Calculated properties

According to r²SCAN, an O atom (bonded to 1 In, 1 Ga and 2 Zn; to 1 Ga and 2 Zn without the defect; 2.78 Å from the defect) at an O vacancy (charge +2; the missing O was bonded to 2 In, 1 Ga and 1 Zn; nearest metals Ga at 2.1 Å, Zn at 2.4 Å, In at 2.4 Å, In at 2.7 Å and Ga at 3.0 Å) in amorphous In-Ga-Zn oxide (In:Ga:Zn = 2:1:2) (remark: not checked against measurements; a learned potential made the glass; includes a lasting rearrangement of the glass; without the cell's charged background, about 0.2 eV higher per unit of positive charge; with the core hole its sign may differ) has an initial-state O 1s core-level binding energy shift relative to the O average in the defect-free film of 0.12 eV and an initial-state oxygen 1s core-electron binding energy minus that of the same atom without the defect of 0.50 eV.
According to LDA, wurtzite Zn0.67Mg0.33O with Al on 8.33% of the cation sites and compensating vacancies on 4.17% of the cation sites (stress-free, one quasi-random Zn26Mg16Al4O48 cell, uniform polarization reversal through the layered hexagonal structure) (remark: the same calculation in r2SCAN+rVV10 missed its lab check; real films switch at far lower fields) has an ideal coercive field from the steepest point of the switching energy profile, forward of 6.2 MV/cm and an Ec (intrinsic, max. path slope, backward) of 6.7 MV/cm.
According to RPBE on rescaled r2SCAN geometries, I trapped at a vacancy of N in hexagonal tantalum nitride (TaN) in P-62m (5 Ta and 6 N around the iodine atom) (remark: not checked against measurements; the small cell strains the interstitial, raising its energy; the small cell strains the trapped impurity, raising its energy) has an interstitial I–vacancy binding energy without zero-point correction (positive = attractive) of 3.16 eV and an Eb(I–vacancy) for interstitial I (positive = bound, incl. r²SCAN ZPE) of 3.16 eV.
At the PBEsol level, an SnS-type monolayer of SiGeSe2 (Si and Se above, Ge and Se below) (in a form that is relaxed from a start with the two planes slid opposite ways, and the metals close together between the chalcogens, on the polar form's lattice) (remark: not checked against measurements; the gap closes, so it's sensitive to the k-mesh) shows an energy relative to the polar phase of -269.02 meV per 4-atom cell.